## a-SiO₂ (4.1 OH/nm²), etch step (*O)3SiF + PF5(g) → (*O)2SiF2 + *OPF4 (PF5 breaking the Si-O back bond), at the Si that starts bonded to F at 1.58, O at 1.60, O at 1.61 and O at 1.63 Å, whose 1.60 Å bond breaks, 1.45 nm² cell
r²SCAN+rVV10 results
remark: one patch of a glass that a learned potential made; one site of one small amorphous model; the reference surface relaxed to a lower form; the surface is metastable, as it has a lower form
Si-F distance at the transition state (a bond that the reaction forms): 1.78 Å
O-P distance at the transition state (a bond that the reaction forms): 1.86 Å
fluorine–phosphorus separation in the transition state for the bond that breaks: 1.84 Å
silicon–oxygen separation in the transition state for the bond that breaks: 1.79 Å